With ωB97M-V//ωB97X-D3(BJ), we obtain for the gas-phase dissociative ionization e⁻ + Ru(PhEt)(chd) → Ru(chd)⁺ + PhEt + 2 e⁻ (PhEt: ethylbenzene, chd: 1,3-cyclohexadiene) (remark: not checked against measurements) a thermochemical threshold energy at 0 K of 9.22 eV.
With B2GP-PLYP-D3(BJ)//ωB97X-D3(BJ), we obtain for gas-phase dissociative attachment (e + Fe(PF3)2 → PF3⁻ + Fe(PF3)) (remark: not checked against measurements; spin-contaminated; a ground state's spin is unsure) a thermochemical threshold energy at 0 K of 1.34 eV.
With CCSD(T)//ωB97X-D3(BJ), we obtain for H⁻ production by DEA to gas-phase SnH(SiH3) with Sn(SiH3) as the neutral fragment (remark: not checked against measurements) a thermochemical threshold energy at 0 K of 1.84 eV.
With PBE0-D3(BJ)//ωB97X-D3(BJ), we obtain for the gas-phase dissociative ionization e⁻ + AlMe(OSiH3) → AlMe⁺ + SiH3O + 2 e⁻ (remark: not checked against measurements) a thermochemical threshold energy at 0 K of 11.87 eV.
Calculations on the gas-phase ion-pair formation e⁻ + AlCl3(PH3) → AlCl3⁻ + PH3⁺ + e⁻ with CCSD(T)//ωB97X-D3(BJ) (remark: not checked against measurements) yield a thermochemical threshold energy at 0 K of 9.25 eV.
With B2GP-PLYP-D3(BJ)//ωB97X-D3(BJ), we obtain for the gas-phase DEA channel Ru(O2CH)3 + e⁻ → Ru(O2CH)2⁻ + O2CH (remark: not checked against measurements; a ground state's spin is unsure) a thermochemical threshold energy at 0 K of 1.94 eV.
With PBE0-D3(BJ)//ωB97X-D3(BJ), we obtain for dissociative ionization of gas-phase BCl2(AsH3) by electron impact to give BCl(AsH3)⁺ + Cl + 2e⁻ (remark: not checked against measurements) a thermochemical threshold energy at 0 K of 11.22 eV.
With PBE0-D3(BJ)//ωB97X-D3(BJ), we obtain for the gas-phase ion-pair formation e⁻ + Zn(allyl)2 → Zn(allyl)⁺ + allyl⁻ + e⁻ (remark: not checked against measurements) a thermochemical threshold energy at 0 K of 8.74 eV.
With ωB97M-V//ωB97X-D3(BJ), we obtain for the gas-phase dissociative ionization e⁻ + MoSF3 → MoSF2 + F⁺ + 2 e⁻ (remark: not checked against measurements) a thermochemical threshold energy at 0 K of 22.00 eV.
With CCSD(T)//ωB97X-D3(BJ), we obtain for Cl⁻ production by DEA to gas-phase VOCl2 with VOCl as the neutral fragment (remark: not checked against measurements; some of this molecule's thresholds have a large triples correction) a thermochemical threshold energy at 0 K of 0.73 eV.
Calculations on dissociative ionization of gas-phase VO2Br by electron impact to give VOBr⁺ + O + 2e⁻ with ωB97M-V//ωB97X-D3(BJ) (remark: not checked against measurements; unsure, as CCSD(T) disagrees) yield a thermochemical threshold energy at 0 K of 13.75 eV.
With CCSD(T)//ωB97X-D3(BJ), we obtain for the gas-phase dissociative ionization e⁻ + SiF3(O2CH) → SiF3 + O2CH⁺ (rearranged) + 2 e⁻ (remark: not checked against measurements) a thermochemical threshold energy at 0 K of 13.02 eV.